r2SCAN on HSE06 geometries gives La-site Ge in hexagonal La2O3 (charge -2, spin 1/2, about C1 symmetry, nucleus: La with 7 O at 2.34 to 2.88 Å and 1 Ge at 3.25 Å, 3.25 Å from the atom with the most spin) (remark: this charge is never the stable one; the isotropic part lacks core polarization) a ¹³⁹La isotropic hyperfine coupling constant of -10.5 MHz and a b(¹³⁹La) (A∥ = a_iso + 2b) of 1.02 MHz.
PBEsol on HSE06 geometries predicts that C on O's site next to La on Zr's site in monoclinic ZrO2 in P21/c (charge 0, spin 1/2, on the O site with 4 Zr at a mean 2.21 Å, about C1 symmetry, nucleus: La with 6 O at 2.25 to 2.46 Å and 1 C at 2.57 Å, part of the defect, 2.57 Å from the atom with the most spin) (remark: the isotropic part lacks core polarization) has a ¹³⁹La isotropic hyperfine coupling constant of 0.27 MHz and a b(¹³⁹La) (A∥ = a_iso + 2b) of 17.6 MHz.
r2SCAN on HSE06 geometries predicts that a missing O atom neighboring Zr-site La in ordered Hf0.5Zr0.5O2 in Pc, No. 7 (polar orthorhombic phase, Hf and Zr in alternate (001) planes, charge 0, spin 1/2, on the O site with 1 Hf and 2 Zr at a mean 2.11 Å, about C1 symmetry, nucleus: La with 7 O at 2.30 to 2.81 Å, part of the defect, 3.71 Å from the atom with the most spin) (remark: the isotropic part lacks core polarization) has a ¹³⁹La isotropic hyperfine coupling constant of 389 MHz and a b(¹³⁹La) (A∥ = a_iso + 2b) of 42.6 MHz.
r2SCAN on HSE06 geometries predicts that Zr-site La neighboring Zr-site La in ZrSiO4 in I41/amd, No. 141 (charge -1, spin 1/2, about Cs symmetry, nucleus: La with 8 O at 2.29 to 2.53 Å, part of the defect, 2.41 Å from the atom with the most spin) (remark: the isotropic part lacks core polarization) has a ¹³⁹La isotropic hyperfine coupling constant of -1.38 MHz and a b(¹³⁹La) (A∥ = a_iso + 2b) of 47.2 MHz.
hybrid DFT (HSE06) gives C on Al's site next to La on Al's site in α-Al2O3 in R-3c (charge 0, spin 1/2, about C1 symmetry, nucleus: La with 10 O at 2.11 to 2.97 Å, part of the defect, 3.17 Å from the atom with the most spin) (remark: the isotropic part lacks core polarization) a ¹³⁹La isotropic hyperfine coupling constant of 4.36 MHz and a b(¹³⁹La) (A∥ = a_iso + 2b) of 1.78 MHz.